DFT results

According to r2SCAN+rVV10, the (201) surface of Sr(OH)2 (Pnma) has a surface energy σ of 0.45 J m-2.
At the r2SCAN+rVV10 level, the orthorhombic Ba3MgTl(112) surface (No. 26) shows a surface energy σ of 0.49 J m-2.
At the r2SCAN level, the hexagonal Ir2Si3(0001) surface (No. 194) shows a surface energy σ of 1.45 J m-2.
At the r2SCAN level, the (210) surface of AgCuS (Pnma) shows a surface energy σ of 0.33 J m-2.
According to r2SCAN, the orthorhombic Zr3AsO(131) surface (No. 63) has a surface energy σ of 1.44 J m-2.
According to r2SCAN, the tetragonal Y7RhV8O32(101) surface (No. 82) (remark: may be polar) has a surface energy σ of 0.98 J m-2.
According to r2SCAN, the monoclinic CaAu6(111) surface (No. 15) has a surface energy σ of 0.90 J m-2.
According to r2SCAN, the rhombohedral Nd3BiO6(21-31) surface (No. 148) has a surface energy σ of 0.87 J m-2.
At the r2SCAN level, the monoclinic InV2O6(11-2) surface (No. 12) (remark: may be polar) shows a surface energy σ of 0.89 J m-2.
At the r2SCAN level, the rhombohedral Sc2MgO(0001) surface (No. 166) shows a surface energy σ of 1.25 J m-2.
At the PBEsol level, the (10-13) surface of Zr9O2N4 (P-3c1) shows a surface energy σ of 2.20 J m-2.
At the r2SCAN level, the tetragonal CaZn7Sn8As16(100) surface (No. 82) (remark: may be polar) shows a surface energy σ of 0.73 J m-2.
At the r2SCAN+U level, the inverse spinel NiGa2O4(001) surface (No. 74) (remark: may be polar) shows a surface energy σ of 1.91 J m-2.
At the RPBE level, the orthorhombic NiCuAl(001) surface (No. 63) (nonmagnetic calculation) shows a surface energy σ of 1.63 J m-2.
At the r2SCAN+rVV10 level, the orthorhombic PrSnGe(041) surface (No. 63) shows a surface energy σ of 0.91 J m-2.
At the r2SCAN level, the tetragonal La2Pt4AlSi3(100) surface (No. 115) shows a surface energy σ of 1.33 J m-2.
At the r2SCAN+U level, the monoclinic Sr15CaCo8Nb8O48(100) surface (No. 8) (nonmagnetic calculation) shows a surface energy σ of 1.39 J m-2.
According to r2SCAN, the (001) surface of Ti2ZnIn (P4/mmm) has a surface energy σ of 1.97 J m-2.
According to r2SCAN, the cubic Mg2SiO4(110) surface (No. 227) has a surface energy σ of 1.94 J m-2.
According to r2SCAN, the tetragonal Li2Ag6Al(310) surface (No. 136) has a surface energy σ of 1.00 J m-2.
According to r2SCAN+rVV10, the orthorhombic NdFeRu(211) surface (No. 74) has a surface energy σ of 1.78 J m-2.
At the r2SCAN level, the tetragonal RuRh4(121) surface (No. 87) shows a surface energy σ of 2.34 J m-2.
At the r2SCAN level, the hexagonal CoSn(10-10) surface (No. 194) shows a surface energy σ of 1.27 J m-2.
According to r2SCAN, the triclinic Ag16Ge7RuO24(01-1) surface (No. 1) has a surface energy σ of 0.72 J m-2.
According to r2SCAN, the orthorhombic Ti2Te(100) surface (No. 62) has a surface energy σ of 0.86 J m-2.
According to r2SCAN, the trigonal LaCu3Se3(11-22) surface (No. 162) has a surface energy σ of 0.42 J m-2.
At the r2SCAN+rVV10 level, the rhombohedral TeSe2(0001) surface (No. 166) shows a surface energy σ of 0.16 J m-2.
According to r2SCAN, the monoclinic Ca3Ni2In3(20-1) surface (No. 12) (nonmagnetic calculation) has a surface energy σ of 0.82 J m-2.
According to PBEsol, the orthorhombic Sr2NiGe3(110) surface (No. 69) (nonmagnetic calculation) has a surface energy σ of 0.88 J m-2.
At the r2SCAN level, the (011) surface of OsZn15Sn16As24N8 (P1) (remark: may be polar) shows a surface energy σ of 0.67 J m-2.
At the r2SCAN level, the tetragonal Ti4GaSi7(112) surface (No. 119) shows a surface energy σ of 1.80 J m-2.
At the r2SCAN level, the tetragonal Hf2Sb2H(001) surface (No. 115) shows a surface energy σ of 0.18 J m-2.